Computed values

[PBEsol] CuAgIn2S4 [Ama2]: average distance from Cu to its 4 nearest neighbors = 2.292 Å
[PBE] CuAlSSe [Cc, monoclinic]: average distance from Cu to its 4 nearest neighbors = 2.386 Å
[PBE] Sr2CuNi3As4 [C222]: average distance from Cu to its 4 nearest neighbors = 2.447 Å